DFT results

Formula & Case & Functional & Remark & Initial-state chemical shift of the O 1s binding energy from its mean in the defect-free film [eV] & O 1s binding energy shift without final-state effects, relative to the same atom in the absence of the defect [eV] \\
\hline
amorphous InGaZnO4 (cooled at 270 K/ps) & O atom (bonded to 2 In, 1 Ga and 1 Zn; 3.42 Å from the defect) at an O vacancy (charge +2; the missing O was bonded to 3 In; nearest metals In at 2.3 Å, In at 2.5 Å, In at 2.7 Å, In at 3.2 Å and Ga at 3.5 Å) & r2SCAN meta-GGA & not checked against measurements; a learned potential made the glass; without the cell's charged background, about 0.2 eV higher per unit of positive charge; with the core hole its sign may differ & 0.73 & -0.12 \\